Simulation summary

Calculations on CaAc2RhO6 in P2_1/c, No. 14 with r²SCAN shifted to the HSE06 gap yield a refractive index n for 589 nm light polarised at 18° to the c axis of 1.12, a n (E ∥ b, λ = 589 nm) of 1.38 and a refractive index at 589 nm for light polarized at 17° to a of 1.25.